Within DFT (PBE), Ca3Cu (space group Pnma) is found to have a net magnetic moment μ of 0.0 μB per atom.